IrCl(CO)* -> Ir(CO)* + Cl* on IrSi(011) with Si termination, in the b < a < c setting by rev-vdW-DF2 => Ir-Cl separation at the saddle point for the dissociating bond 2.67 angstrom, rigid-slab imaginary frequency at the first-order saddle point, given as a positive number 100 1/cm, Bader charge on the adsorbate in the transition state (net) -0.85 e, ZPVE correction to the forward barrier height -0.01 eV
the reaction IrCl(CO)* → Ir(CO)* + Cl* on Al/Ir-terminated IrAl(110) by rev-vdW-DF2 => Ir-Cl separation at the saddle point for the dissociating bond 2.92 angstrom, rigid-slab imaginary frequency at the first-order saddle point, given as a positive number 29 1/cm, Bader charge on the adsorbate in the transition state (net) -1.42 e, ZPVE correction to the forward barrier height -0.01 eV